CaIn2TiO6 (space group R3) by DFT (r2SCAN) => ion-clamped dielectric constant 4.55, ionic permittivity 12.4, refractive index n 2.13, refractive index anisotropy (Δn) 0.079, normal-incidence reflectance below the band gap 0.131, αel 16.1 Å³ per formula unit
SrPdPt2O6 (space group Cmmm), electrons by r2SCAN + SOC (remark: The undoped crystal's own electrons and holes change the coefficient by 10 μV/K or more up to 10¹⁸ per cm³ at 300 K, up to 10²⁰ at 600 K and up to 10²⁰ at 900 K, and the second set's often at heavier doping and lower temperature too. Those values, of which some even have their sign reversed, hang on the gap, and on giving electrons and holes the same relaxation time. r2SCAN usually makes a gap too narrow. HSE06 gives these bands a gap of 1.67 eV) => maximum PF/τ at room temperature 7.1 ×10¹⁰ W/(m K² s), maximum PF/τ at 600 K 19 ×10¹⁰ W/(m K² s), maximum PF/τ at 900 K 32 ×10¹⁰ W/(m K² s)